Relaxed structures from a DFT study of interstitial O near the interface of monoclinic HfO2(001) on amorphous SiO2

They can include metastable forms and reference structures, such as a clean host or a free molecule. Learned potentials proposed many of the starting structures, and made any amorphous part.

A periodic cell (Hf50O179Si39), relaxed in r2SCAN:
268
Lattice="11.4649 0 0 0.1224 11.5557 0 0 0 26.6217" pbc="T T T"
O 0.518 4.035 0.01
O 3.446 11.312 0.05
O 10.491 1.802 0.089
O 7.969 8.844 0.129
O 1.153 6.661 0.194
O 6.125 4.172 0.294
O 2.767 2.284 0.465
O 9.613 5.276 0.507
O 0.595 9.27 0.504
O 7.465 0.308 0.571
O 5.671 7.004 0.567
Hf 3.755 6.763 0.684
Hf 5.706 11.436 0.721
Hf 9.999 8.995 0.975
Hf 0.776 2.21 1.194
Hf 7.738 4.504 1.242
Hf 9.131 0.781 1.404
Hf 4.698 3.209 1.36
Hf 2.415 10.107 1.452
Hf 0.095 5.537 1.562
O 1.201 0.286 1.744
O 3.588 4.957 1.683
Hf 6.844 8.026 1.711
O 8.316 2.7 1.809
O 10.612 7.325 2.002
O 6.028 9.839 1.976
O 3.856 8.624 2.172
O 5.489 1.489 2.349
O 10.155 10.667 2.399
O 0.883 3.712 2.515
O 7.73 6.177 2.47
O 2.901 7.563 2.493
O 10.822 1.695 2.74
O 8.632 8.661 2.741
O 6.287 4.035 2.824
O 3.905 11.018 2.756
O 1.352 6.099 3.053
O 3.511 2.862 3.168
O 10.223 5.055 3.192
O 8.133 0.544 3.265
O 1.395 9.697 3.251
O 5.886 7.598 3.5
Hf 0.385 11.521 3.641
Hf 7.155 2.304 3.678
Hf 2.607 4.63 3.68
Hf 9.467 6.932 3.702
Hf 4.93 9.445 3.811
Hf 3.984 1.091 4.008
Hf 10.857 3.342 4.136
Hf 8.708 10.306 4.105
Hf 6.301 5.7 4.175
Hf 1.655 7.855 4.207
O 1.955 0.791 4.399
O 8.859 3.004 4.532
O 4.309 5.378 4.49
O 6.708 10.039 4.524
O 11.152 7.554 4.619
O 5.876 1.337 5.029
O 10.582 10.544 5.041
O 1.312 3.655 5.086
O 8.208 5.932 5.126
O 3.619 8.312 5.074
O 11.172 1.471 5.339
O 6.606 3.803 5.393
O 8.92 8.41 5.401
O 4.406 10.778 5.381
O 2.076 6.109 5.486
O 3.598 2.096 5.882
O 10.502 4.401 5.942
O 8.311 11.339 5.926
O 5.95 6.63 6.044
O 1.331 8.966 5.96
Hf 1.602 1.757 6.281
Hf 6.31 10.994 6.338
Hf 8.485 4.067 6.353
Hf 3.936 6.367 6.391
Hf 10.808 8.633 6.389
Hf 9.922 0.446 6.719
Hf 5.32 2.773 6.715
Hf 3.099 9.669 6.719
Hf 0.764 5.07 6.799
Hf 7.692 7.36 6.799
O 2.14 11.46 7.033
O 6.729 9.15 7.128
O 8.997 2.263 7.161
O 4.386 4.561 7.163
O 11.312 6.865 7.261
O 6.222 1.08 7.666
O 1.654 3.368 7.709
O 4.006 7.984 7.737
O 10.875 10.299 7.658
O 8.577 5.67 7.778
O 4.786 10.54 7.946
O 0.113 1.304 7.96
O 7.023 3.642 8.005
O 2.455 5.928 8.075
O 9.349 8.208 8.056
O 8.817 0.095 8.527
O 4.269 2.439 8.533
O 2.021 9.316 8.513
O 11.146 4.711 8.63
O 6.651 7.041 8.689
Hf 7.917 1.892 8.92
Hf 1.095 11.123 8.885
Hf 3.325 4.223 8.994
Hf 5.661 8.826 8.953
Hf 10.23 6.523 9.089
Hf 4.704 0.615 9.294
Hf 0.164 2.902 9.383
Hf 7.099 5.219 9.448
Hf 9.377 9.854 9.373
Hf 2.49 7.571 9.46
O 2.709 0.264 9.675
O 7.391 9.538 9.745
O 9.643 2.439 9.891
O 5.097 4.889 9.883
O 0.532 7.106 9.939
O 11.262 10.139 10.21
O 6.592 0.849 10.262
O 2.024 3.183 10.308
O 8.963 5.388 10.416
O 4.422 7.742 10.389
O 7.335 3.303 10.55
O 5.136 10.241 10.527
O 0.463 0.999 10.556
O 2.835 5.606 10.665
O 9.693 7.924 10.746
O 4.317 1.638 11.078
O 2.108 8.852 11.121
O 8.969 10.966 11.15
O 11.257 3.879 11.272
Hf 2.314 1.216 11.538
O 6.713 6.127 11.531
Hf 9.217 3.629 11.607
Hf 7.06 10.461 11.62
Hf 4.708 5.922 11.654
Hf 0.118 8.255 11.729
Hf 6.133 2.201 11.808
Hf 10.756 11.543 11.844
Hf 3.854 9.472 11.91
Hf 1.555 4.598 12.051
Hf 8.419 7.032 12.383
O 7.535 8.764 12.391
O 3.034 11.153 12.363
O 5.01 3.859 12.518
O 1.469 6.887 12.592
O 11.007 9.843 12.722
O 9.643 1.66 12.813
O 7.211 0.671 12.892
O 2.538 2.893 12.851
O 4.012 7.717 13.014
O 7.61 3.076 13.064
O 9.36 4.938 13.103
O 5.461 10.501 13.102
O 0.705 0.671 13.154
O 10.492 7.075 13.188
O 3.291 5.398 13.306
O 4.78 1.59 13.613
Si 3.991 3.093 13.559
Si 2.72 6.893 13.614
Si 8.252 1.708 13.663
O 0.483 4.787 13.68
Si 10.591 5.587 13.956
Si 5.033 0.043 14.254
O 1.603 9.84 14.28
O 8.092 6.922 14.363
Si 0.84 11.31 14.476
O 3.842 3.47 15.079
O 2.302 7.423 15.09
O 3.928 11.032 15.097
O 10.791 11.055 15.054
O 8.204 1.677 15.287
O 6.141 0.244 15.401
O 8.953 9.139 15.524
O 10.398 5.382 15.554
Si 1.603 8.816 15.553
O 1.53 0.434 15.727
Si 8.241 7.68 15.76
O 11.514 8.666 15.958
Si 10.339 9.802 15.995
Si 6.887 1.39 16.245
Si 2.905 11.139 16.327
O 5.995 2.748 16.422
O 6.773 7.855 16.392
Si 4.598 3.587 16.489
O 4.768 5.175 16.718
O 2.43 9.619 16.709
O 9.059 6.942 16.984
Si 10.266 5.874 17.087
O 10.2 10.362 17.488
O 3.434 0.346 17.581
O 3.556 2.999 17.565
O 0.185 6.57 17.558
O 7.191 0.796 17.718
O 4.588 7.719 17.652
Si 6.103 8.318 17.769
Si 4.224 6.151 17.898
O 6.343 9.903 17.855
O 2.65 5.99 18.12
O 10.02 4.721 18.244
Si 3.097 1.708 18.405
O 1.52 1.716 18.723
Si 7.03 11.085 18.721
Si 1.232 6.375 18.766
Si 10.061 10.602 19.065
O 5.034 5.631 19.198
O 6.695 7.682 19.155
O 8.467 10.707 19.389
O 10.75 0.384 19.453
O 1.365 7.734 19.609
O 3.99 1.734 19.735
Si 10.732 4.402 19.702
O 0.683 5.192 19.722
Si 0.392 1.478 19.868
O 10.757 9.382 19.88
O 5.925 11.353 19.869
O 11.028 2.849 19.998
Si 6.186 6.409 20.012
O 7.424 5.43 20.3
Si 0.733 8.925 20.473
O 1.816 10.142 20.454
Si 4.826 0.765 20.711
O 9.834 4.891 20.962
O 1.181 1.008 21.23
O 5.485 6.798 21.432
O 5.881 1.663 21.534
Si 8.35 5.008 21.558
Si 2.189 11.235 21.608
O 3.798 11.539 21.585
O 5.292 4.16 21.93
O 0.534 8.468 22.019
O 7.801 3.569 22.141
Si 6.3 2.969 22.364
Si 5.041 5.66 22.493
O 8.258 6.187 22.691
O 3.509 5.71 22.94
O 1.693 10.58 23.032
Si 0.71 9.298 23.396
O 5.945 5.837 23.827
O 6.093 2.476 23.904
O 10.733 9.779 23.925
Si 7.349 6.593 23.993
O 10.102 0.665 24.315
O 1.658 4.617 24.277
O 7.081 8.153 24.283
O 11.184 2.95 24.385
Si 3.173 5.103 24.409
O 3.551 1.395 24.547
O 8.246 10.396 24.514
O 1.262 8.337 24.571
O 10.683 5.474 24.734
Si 9.782 10.733 24.799
Si 4.816 2.41 24.872
O 4.112 3.855 24.857
Si 0.297 4.319 25.029
Si 11.073 1.577 25.18
O 8.118 5.999 25.294
Si 7.257 9.394 25.329
O 3.43 6.218 25.492
O 1.122 1.042 25.615
Si 9.662 6.192 25.757
O 5.927 10.166 25.785
Si 2.755 1.081 25.928
O 10.138 7.695 25.996
Si 1.339 8.139 26.173
O 5.202 1.839 26.358
O 9.982 10.738 26.415
O 2.852 8.584 26.616

A periodic cell (Hf50O179Si39), relaxed in r2SCAN:
268
Lattice="11.4649 0 0 0.1224 11.5557 0 0 0 26.6217" pbc="T T T"
O 0.524 4.079 0.004
O 3.37 11.297 0.018
O 10.442 1.852 0.075
O 7.956 8.863 0.145
O 1.202 6.68 0.159
O 2.962 8.549 0.209
O 6.072 4.1 0.256
O 2.741 2.278 0.475
O 9.635 5.282 0.545
O 0.631 9.287 0.478
Hf 3.832 6.634 0.642
O 5.758 6.842 0.596
O 7.407 0.235 0.653
Hf 5.631 11.376 0.709
Hf 10.016 9.019 0.972
Hf 0.732 2.276 1.186
Hf 7.686 4.51 1.186
Hf 9.087 0.807 1.397
Hf 4.676 3.147 1.359
Hf 2.316 10.201 1.513
O 3.573 4.895 1.643
Hf 0.154 5.611 1.577
O 1.126 0.353 1.745
Hf 6.883 7.978 1.709
O 8.263 2.717 1.774
O 5.854 9.678 1.877
O 10.654 7.371 2.014
O 5.465 1.454 2.351
O 10.104 10.72 2.398
O 0.909 3.786 2.514
O 7.785 6.132 2.473
O 4.041 7.7 2.497
O 10.777 1.79 2.719
O 2.93 8.574 2.729
O 8.645 8.681 2.707
O 3.895 10.988 2.684
O 6.264 4.05 2.794
O 1.598 6.27 2.906
O 3.529 2.868 3.207
O 10.34 5.14 3.249
O 8.139 0.596 3.297
O 1.172 9.796 3.297
O 6.161 7.641 3.638
Hf 0.167 0.035 3.662
Hf 7.127 2.328 3.674
Hf 2.612 4.65 3.68
Hf 9.456 6.96 3.707
Hf 4.871 9.309 3.744
Hf 3.961 1.051 4.004
Hf 10.848 3.38 4.144
Hf 8.652 10.324 4.098
Hf 6.325 5.679 4.196
Hf 1.645 7.907 4.245
O 1.922 0.813 4.376
O 6.626 10.108 4.427
O 8.84 3.071 4.494
O 4.317 5.412 4.464
O 11.149 7.561 4.621
O 5.847 1.333 5.021
O 1.309 3.663 5.083
O 8.229 5.926 5.145
O 10.52 10.57 5.062
O 3.638 8.233 5.177
O 11.135 1.484 5.335
O 4.342 10.722 5.317
O 6.591 3.787 5.379
O 8.897 8.414 5.38
O 2.044 6.096 5.452
O 3.583 2.041 5.894
O 8.258 11.302 5.939
O 10.493 4.373 5.98
O 1.315 8.972 5.985
O 5.949 6.545 6.098
Hf 1.583 1.746 6.271
Hf 6.253 10.982 6.288
Hf 8.472 4.067 6.356
Hf 3.918 6.366 6.389
Hf 10.78 8.635 6.387
Hf 9.887 0.433 6.718
Hf 5.299 2.756 6.71
Hf 3.099 9.659 6.742
Hf 0.757 5.067 6.803
Hf 7.675 7.353 6.795
O 2.115 11.45 7.024
O 8.95 2.242 7.128
O 4.333 4.524 7.131
O 6.671 9.125 7.077
O 11.29 6.863 7.253
O 6.197 1.056 7.654
O 1.638 3.355 7.708
O 10.858 10.289 7.665
O 8.567 5.659 7.791
O 3.995 7.96 7.779
O 0.086 1.298 7.95
O 4.757 10.534 7.922
O 7.001 3.638 7.996
O 9.328 8.207 8.042
O 2.437 5.924 8.06
O 8.816 0.098 8.533
O 4.268 2.436 8.54
O 2.015 9.316 8.528
O 11.148 4.716 8.643
O 6.665 7.053 8.705
Hf 7.897 1.887 8.908
Hf 5.652 8.818 8.943
Hf 1.08 11.123 8.879
Hf 3.314 4.213 8.982
Hf 10.221 6.522 9.085
Hf 4.695 0.605 9.285
Hf 0.153 2.896 9.377
Hf 7.093 5.215 9.446
Hf 9.374 9.848 9.371
Hf 2.489 7.563 9.465
O 2.696 0.269 9.662
O 7.381 9.556 9.716
O 9.625 2.454 9.867
O 5.086 4.901 9.861
O 0.523 7.108 9.933
O 11.261 10.134 10.215
O 6.585 0.844 10.253
O 2.017 3.179 10.304
O 8.957 5.395 10.431
O 4.425 7.741 10.401
O 7.323 3.301 10.542
O 5.124 10.239 10.512
O 0.45 0.997 10.552
O 2.825 5.605 10.654
O 9.684 7.929 10.735
O 4.311 1.624 11.072
O 2.107 8.841 11.126
O 8.965 10.954 11.15
O 11.249 3.865 11.273
Hf 2.308 1.211 11.53
O 6.707 6.11 11.533
Hf 9.211 3.627 11.603
Hf 4.702 5.92 11.645
Hf 7.053 10.457 11.604
Hf 0.116 8.251 11.725
Hf 6.126 2.194 11.799
Hf 10.753 11.531 11.845
Hf 3.854 9.463 11.908
Hf 1.551 4.59 12.044
Hf 8.417 7.023 12.371
O 7.516 8.748 12.361
O 3.027 11.145 12.351
O 5.002 3.849 12.501
O 1.466 6.881 12.594
O 10.999 9.832 12.728
O 9.637 1.652 12.8
O 2.532 2.885 12.848
O 7.205 0.663 12.883
O 4.013 7.707 13.013
O 7.602 3.068 13.055
O 9.357 4.918 13.118
O 5.46 10.497 13.091
O 0.699 0.661 13.153
O 10.49 7.056 13.165
O 3.288 5.388 13.295
Si 3.988 3.088 13.55
O 4.774 1.583 13.607
Si 2.721 6.883 13.61
Si 8.247 1.7 13.65
O 0.483 4.775 13.674
Si 10.593 5.578 13.955
Si 5.035 0.037 14.246
O 1.609 9.833 14.277
O 8.114 6.934 14.359
Si 0.847 11.303 14.478
O 3.858 3.474 15.069
O 2.312 7.412 15.089
O 3.937 11.008 15.09
O 10.807 11.047 15.078
O 8.208 1.671 15.275
O 6.14 0.245 15.396
Si 1.609 8.805 15.547
O 8.957 9.149 15.546
O 10.429 5.399 15.561
O 1.549 0.433 15.718
Si 8.257 7.681 15.761
O 11.519 8.64 15.937
Si 10.357 9.788 16.01
Si 6.894 1.387 16.237
Si 2.916 11.129 16.321
O 6.007 2.748 16.421
O 6.786 7.835 16.392
Si 4.609 3.589 16.481
O 4.767 5.178 16.717
O 2.429 9.612 16.706
O 9.081 6.949 16.986
Si 10.294 5.888 17.096
O 10.259 10.312 17.52
O 3.454 0.336 17.571
O 3.566 2.995 17.552
O 0.21 6.584 17.582
O 7.213 0.789 17.706
O 4.613 7.717 17.673
Si 6.133 8.306 17.774
Si 4.247 6.148 17.912
O 6.385 9.89 17.852
O 2.675 6.001 18.161
O 10.041 4.737 18.257
Si 3.123 1.701 18.394
O 1.548 1.712 18.719
Si 7.064 11.079 18.713
Si 1.251 6.387 18.796
Si 10.098 10.592 19.089
O 5.082 5.614 19.191
O 6.737 7.669 19.155
O 8.5 10.71 19.387
O 10.783 0.382 19.456
O 4.031 1.732 19.715
Si 10.751 4.406 19.713
O 0.699 5.199 19.744
O 1.377 7.739 19.654
Si 0.421 1.483 19.864
O 5.955 11.344 19.858
O 11.05 2.85 19.986
Si 6.226 6.398 20.013
O 10.781 9.394 19.951
O 7.461 5.423 20.326
Si 0.767 8.936 20.525
O 1.848 10.155 20.479
Si 4.866 0.767 20.696
O 9.859 4.874 20.987
O 1.216 1.031 21.227
O 5.512 6.793 21.426
O 5.928 1.655 21.52
O 3.715 0.002 21.58
Si 8.377 4.993 21.589
Si 2.229 11.265 21.613
O 5.323 4.148 21.905
O 0.608 8.494 22.083
O 7.822 3.556 22.176
Si 6.317 2.958 22.368
Si 5.059 5.644 22.471
O 8.281 6.161 22.735
O 3.517 5.674 22.882
O 1.748 10.638 23.052
Si 0.806 9.343 23.448
O 5.945 5.815 23.82
O 6.056 2.469 23.902
Si 7.351 6.559 24.024
O 10.826 9.793 23.999
O 10.083 0.68 24.308
O 1.643 4.673 24.265
O 7.091 8.121 24.313
O 11.17 2.986 24.38
Si 3.172 5.121 24.369
O 3.493 1.415 24.535
O 8.29 10.354 24.503
O 1.443 8.434 24.626
O 10.664 5.503 24.743
Si 9.813 10.738 24.808
Si 4.776 2.406 24.868
O 4.079 3.861 24.859
Si 0.288 4.356 25.023
Si 11.035 1.614 25.175
O 8.098 5.954 25.343
Si 7.269 9.389 25.325
O 3.466 6.286 25.396
O 1.076 1.077 25.62
O 5.932 10.176 25.735
Si 9.651 6.189 25.794
Si 2.709 1.088 25.921
O 10.094 7.702 26.019
Si 1.477 8.171 26.22
O 5.155 1.781 26.34
O 9.982 10.77 26.427

A periodic cell (Hf50O179Si39, charge -1, net moment 1 μB), relaxed in r2SCAN:
268
Lattice="11.4649 0 0 0.1224 11.5557 0 0 0 26.6217" pbc="T T T"
O 10.773 1.629 0.117
O 2.856 8.588 0.085
O 7.922 8.805 0.099
O 0.46 4.101 0.172
O 1.155 6.707 0.189
O 6.184 4.145 0.298
O 0.573 9.294 0.511
O 9.643 5.344 0.595
O 7.452 0.308 0.651
Hf 5.665 11.458 0.718
O 5.407 6.976 0.91
Hf 9.986 9.022 0.948
Hf 3.478 6.752 1.011
Hf 7.787 4.517 1.242
Hf 1.011 2.27 1.34
Hf 9.193 0.829 1.362
Hf 4.833 3.248 1.526
Hf 2.413 10.114 1.509
Hf 0.128 5.601 1.623
Hf 6.825 7.998 1.692
O 1.15 0.251 1.761
O 8.39 2.722 1.772
O 3.563 4.837 1.784
O 5.897 9.752 1.889
O 10.635 7.386 2.011
O 3.04 2.076 2.121
O 5.605 1.484 2.426
O 10.144 10.707 2.367
O 7.77 6.2 2.488
O 3.329 8.404 2.578
O 0.957 3.871 2.655
O 8.623 8.708 2.722
O 3.918 11.006 2.688
O 10.856 1.788 2.768
O 6.381 4.068 2.83
O 1.746 6.362 2.785
O 8.23 0.614 3.297
O 10.338 5.156 3.28
O 1.279 9.762 3.293
Hf 0.214 0.02 3.631
O 5.982 7.667 3.572
Hf 7.168 2.295 3.709
O 3.963 3.15 3.686
Hf 9.505 7.013 3.715
Hf 4.857 9.401 3.728
Hf 2.623 4.703 3.77
Hf 3.933 1.111 3.963
Hf 1.801 7.988 4.127
Hf 8.682 10.341 4.081
Hf 10.879 3.372 4.175
Hf 6.348 5.745 4.188
O 1.926 0.853 4.391
O 4.335 5.616 4.434
O 6.671 10.117 4.443
O 8.873 3.09 4.519
O 11.249 7.596 4.566
O 10.558 10.572 5.045
O 5.891 1.341 5.06
O 8.245 5.97 5.147
O 1.344 3.655 5.159
O 3.667 8.298 5.174
O 4.362 10.774 5.306
O 11.152 1.498 5.362
O 6.602 3.825 5.393
O 2.066 6.1 5.416
O 8.961 8.423 5.382
O 1.379 8.988 5.944
O 8.293 11.328 5.939
O 3.604 1.948 5.99
O 10.516 4.401 5.999
O 5.985 6.593 6.108
Hf 1.6 1.759 6.303
Hf 10.867 8.648 6.339
Hf 6.281 11.02 6.271
Hf 8.486 4.092 6.35
Hf 3.952 6.411 6.376
Hf 9.914 0.445 6.707
Hf 5.311 2.767 6.692
Hf 3.124 9.695 6.736
Hf 0.785 5.085 6.808
Hf 7.724 7.389 6.799
O 2.102 11.446 7.032
O 8.971 2.264 7.135
O 4.319 4.541 7.087
O 6.713 9.158 7.091
O 11.319 6.881 7.244
O 6.227 1.084 7.67
O 1.664 3.374 7.747
O 10.887 10.304 7.652
O 8.592 5.686 7.793
O 4.022 7.994 7.777
O 4.784 10.566 7.917
O 0.107 1.319 7.972
O 7.024 3.668 7.998
O 9.362 8.226 8.049
O 2.456 5.959 8.05
O 8.841 0.116 8.537
O 2.029 9.33 8.524
O 4.322 2.484 8.572
O 11.173 4.738 8.654
O 6.691 7.079 8.711
Hf 7.914 1.907 8.898
Hf 5.679 8.844 8.931
Hf 1.094 11.134 8.88
Hf 3.327 4.236 8.971
Hf 10.239 6.542 9.079
Hf 4.718 0.632 9.279
Hf 0.174 2.916 9.386
Hf 7.115 5.237 9.432
Hf 9.392 9.869 9.356
Hf 2.503 7.584 9.455
O 2.714 0.299 9.656
O 7.404 9.57 9.729
O 5.101 4.945 9.844
O 9.643 2.47 9.876
O 0.538 7.135 9.928
O 11.268 10.147 10.214
O 6.604 0.859 10.259
O 2.04 3.198 10.324
O 8.972 5.404 10.422
O 4.437 7.762 10.402
O 7.332 3.32 10.54
O 5.141 10.258 10.507
O 0.469 1.013 10.565
O 2.833 5.621 10.646
O 9.697 7.929 10.754
O 4.33 1.624 11.088
O 2.114 8.859 11.125
O 8.979 10.971 11.155
O 11.263 3.885 11.282
Hf 2.327 1.229 11.532
O 6.721 6.135 11.541
Hf 9.22 3.647 11.592
Hf 4.717 5.946 11.626
Hf 7.068 10.475 11.603
Hf 0.121 8.263 11.722
Hf 6.142 2.21 11.794
Hf 10.765 11.549 11.843
Hf 3.863 9.48 11.897
Hf 1.566 4.606 12.043
Hf 8.42 7.042 12.39
O 7.533 8.774 12.383
O 3.025 11.156 12.353
O 5.014 3.867 12.483
O 1.469 6.891 12.582
O 11.017 9.848 12.723
O 9.65 1.667 12.805
O 7.215 0.679 12.884
O 2.547 2.901 12.865
O 4.012 7.737 13.018
O 7.616 3.084 13.056
O 9.364 4.946 13.105
O 5.457 10.516 13.09
O 0.702 0.671 13.171
O 10.491 7.084 13.208
O 3.301 5.411 13.28
Si 4.011 3.117 13.547
O 4.789 1.609 13.624
Si 8.258 1.714 13.648
Si 2.724 6.9 13.599
O 0.495 4.798 13.681
Si 10.596 5.587 13.959
Si 5.031 0.054 14.245
O 1.603 9.828 14.282
O 8.063 6.929 14.377
Si 0.832 11.294 14.48
O 3.916 3.55 15.057
O 2.3 7.405 15.083
O 10.783 11.03 15.056
O 3.923 11.057 15.096
O 8.21 1.676 15.273
O 6.15 0.227 15.388
Si 1.605 8.798 15.549
O 10.388 5.357 15.557
O 8.943 9.117 15.553
O 1.513 0.407 15.745
Si 8.222 7.662 15.785
O 11.518 8.645 15.962
Si 10.338 9.778 15.999
Si 6.902 1.368 16.232
Si 2.902 11.122 16.33
O 6.003 2.716 16.442
Si 4.618 3.574 16.497
O 6.77 7.828 16.46
O 2.447 9.593 16.699
O 4.809 5.141 16.822
O 9.052 6.913 16.995
Si 10.252 5.838 17.093
O 3.526 2.953 17.501
O 10.213 10.342 17.49
O 3.42 0.309 17.603
O 0.174 6.526 17.565
O 7.233 0.754 17.689
O 4.569 7.684 17.7
Si 6.083 8.288 17.832
O 6.32 9.877 17.905
Si 4.207 6.119 17.971
O 2.627 5.932 18.143
O 9.989 4.692 18.257
Si 3.091 1.692 18.395
O 1.514 1.713 18.72
Si 7.045 11.073 18.72
Si 1.207 6.33 18.785
Si 10.067 10.57 19.067
O 6.64 7.667 19.241
O 4.964 5.638 19.314
O 8.474 10.674 19.387
O 10.752 0.354 19.451
O 1.352 7.691 19.619
O 4.008 1.767 19.707
Si 10.684 4.368 19.727
O 0.63 5.169 19.752
Si 0.388 1.455 19.864
O 10.744 9.34 19.875
O 5.973 11.423 19.866
O 11.007 2.816 20
Si 6.128 6.406 20.124
O 7.369 5.427 20.391
O 1.796 10.115 20.384
Si 0.723 8.892 20.473
Si 4.834 0.797 20.7
O 9.768 4.823 20.986
O 1.191 0.973 21.208
Si 2.209 11.193 21.54
O 3.808 11.501 21.49
O 5.824 1.684 21.598
Si 8.304 4.98 21.636
O 5.447 6.787 21.553
O 5.189 4.153 22.037
O 0.524 8.456 22.022
O 7.717 3.568 22.236
Si 6.213 2.97 22.482
Si 4.996 5.654 22.63
O 8.266 6.16 22.774
O 1.787 10.5 22.948
O 3.504 5.815 23.159
Si 0.726 9.323 23.384
O 5.97 5.748 23.919
O 10.754 9.871 23.86
O 6.016 2.457 24.01
Si 7.338 6.561 24.07
O 7 8.117 24.307
O 9.946 0.745 24.361
O 3.619 1.183 24.431
O 8.229 10.328 24.438
O 11.441 2.83 24.497
O 1.603 4.823 24.454
Si 3.157 5.141 24.61
O 1.279 8.396 24.587
Si 9.738 10.761 24.745
O 10.575 5.298 24.798
Si 4.686 2.334 24.932
O 3.971 3.765 24.853
O 1.031 0.391 25.075
Si 11.192 1.393 25.162
Si 0.304 4.262 25.164
Si 7.226 9.392 25.307
O 8.097 6.019 25.402
Si 2.543 0.782 25.604
O 3.519 6.123 25.787
Si 9.671 6.176 25.8
O 5.935 10.23 25.757
O 10.154 7.688 25.969
Si 1.347 8.195 26.187
O 2.198 2.155 26.386
O 9.915 10.706 26.363
O 5.018 1.855 26.471
O 3.352 11.255 26.615
